{"formula": "BiGdSrBaO6", "sg": "P21, #4", "xc": "r2SCAN+rVV10", "density [g/cm³]": 7.36, "energy above competing phases [meV/atom]": 10, "cohesive energy [eV/atom]": 5.50}
{"formula": "Bi2NiHf6", "sg": "P-62m, #189", "xc": "r²SCAN", "density [g/cm³]": 13.39, "energy above competing phases [meV/atom]": -56, "cohesive energy [eV/atom]": 5.57, "states at Fermi level [per eV per atom]": 0.56}
{"formula": "CoTa3", "sg": "Pm-3n, #223", "xc": "r²SCAN", "density [g/cm³]": 15.45, "energy above competing phases [meV/atom]": 95, "cohesive energy [eV/atom]": 7.19, "states at Fermi level [per eV per atom]": 0.50}
{"formula": "CdMg2Te3", "sg": "Cc, #9", "xc": "r²SCAN", "density [g/cm³]": 4.39, "energy above competing phases [meV/atom]": 2, "cohesive energy [eV/atom]": 2.78}
{"formula": "ZnK2Te2", "sg": "Ibam, #72", "xc": "r2SCAN+rVV10", "density [g/cm³]": 3.81, "energy above competing phases [meV/atom]": -51, "cohesive energy [eV/atom]": 2.74}
{"formula": "Pt8Mn", "sg": "I4/mmm, #139", "xc": "r²SCAN", "density [g/cm³]": 19.69, "energy above competing phases [meV/atom]": -3, "cohesive energy [eV/atom]": 5.65, "states at Fermi level [per eV per atom]": 0.87}
{"formula": "AgCa2Ge2", "sg": "C2/m, #12", "xc": "r²SCAN", "density [g/cm³]": 4.83, "energy above competing phases [meV/atom]": 9, "cohesive energy [eV/atom]": 3.57, "states at Fermi level [per eV per atom]": 0.32}
{"formula": "InCu4Gd", "sg": "F-43m, #216", "xc": "r²SCAN", "density [g/cm³]": 9.34, "energy above competing phases [meV/atom]": -18, "cohesive energy [eV/atom]": 3.94, "states at Fermi level [per eV per atom]": 0.02}
{"formula": "ordered TlSe0.5S0.5", "sg": "Fmmm, #69", "xc": "r2SCAN+rVV10", "density [g/cm³]": 7.96, "energy above competing phases [meV/atom]": 4, "cohesive energy [eV/atom]": 2.97}
{"formula": "Al4Pt5Pd4", "sg": "I4/m, #87", "xc": "r²SCAN", "density [g/cm³]": 13.22, "energy above competing phases [meV/atom]": 31, "cohesive energy [eV/atom]": 5.36, "states at Fermi level [per eV per atom]": 0.35}
{"formula": "CrMo8", "sg": "I4/mmm, #139", "xc": "r²SCAN", "density [g/cm³]": 9.90, "energy above competing phases [meV/atom]": 63, "cohesive energy [eV/atom]": 5.33, "states at Fermi level [per eV per atom]": 0.45}
{"formula": "La2CaB2N4", "sg": "Immm, #71", "xc": "r2SCAN+rVV10", "density [g/cm³]": 5.24, "cohesive energy [eV/atom]": 6.16, "states at Fermi level [per eV per atom]": 0.226}
{"formula": "Ga2GeS", "sg": "I-42d", "xc": "r²SCAN", "density [g/cm³]": 4.59, "energy above competing phases [meV/atom]": 9, "cohesive energy [eV/atom]": 3.50}
{"formula": "Ga32P32O", "sg": "Cm, #8", "case": "nonmagnetic calculation", "xc": "r2SCAN+rVV10", "density [g/cm³]": 4.15, "cohesive energy [eV/atom]": 3.81}
{"formula": "HgCuAgSiSe4", "sg": "Pc, #7", "xc": "r2SCAN+rVV10", "density [g/cm³]": 6.27, "energy above competing phases [meV/atom]": 12, "cohesive energy [eV/atom]": 3.28}
{"formula": "Mg3SeS2", "sg": "P-3m1", "xc": "r²SCAN", "density [g/cm³]": 3.22, "energy above competing phases [meV/atom]": 15, "cohesive energy [eV/atom]": 3.85}
{"formula": "ZnAgBa", "sg": "P63/mmc, #194", "xc": "r²SCAN", "density [g/cm³]": 5.94, "energy above competing phases [meV/atom]": 18, "cohesive energy [eV/atom]": 2.37, "states at Fermi level [per eV per atom]": 0.70}
{"formula": "CoTb3O6", "sg": "Cmc21, #36", "xc": "r²SCAN", "density [g/cm³]": 7.83, "energy above competing phases [meV/atom]": 40}
{"formula": "pyrochlore Sn2La2O7", "xc": "r²SCAN", "density [g/cm³]": 6.75, "energy above competing phases [meV/atom]": -94, "cohesive energy [eV/atom]": 5.93}
{"formula": "AlInLi2Te4", "sg": "C2, #5", "xc": "r2SCAN+rVV10", "density [g/cm³]": 4.43, "energy above competing phases [meV/atom]": 3, "cohesive energy [eV/atom]": 3.23}
{"formula": "Ti2Sr2O5Cl2", "sg": "I4/mmm, #139", "xc": "r2SCAN+rVV10", "density [g/cm³]": 3.91, "energy above competing phases [meV/atom]": 83, "cohesive energy [eV/atom]": 6.01}
{"formula": "PdRhLaGe2", "sg": "P4/nmm, #129", "xc": "r²SCAN", "density [g/cm³]": 8.63, "energy above competing phases [meV/atom]": 1, "cohesive energy [eV/atom]": 5.17, "states at Fermi level [per eV per atom]": 0.40}
{"formula": "La3GaSe2", "sg": "Immm", "xc": "r2SCAN+rVV10", "density [g/cm³]": 6.11, "energy above competing phases [meV/atom]": 33, "cohesive energy [eV/atom]": 5.26, "states at Fermi level [per eV per atom]": 0.31}
{"formula": "Ba2CaSeO6", "sg": "Fm-3m", "xc": "r²SCAN", "density [g/cm³]": 5.89, "cohesive energy [eV/atom]": 4.95}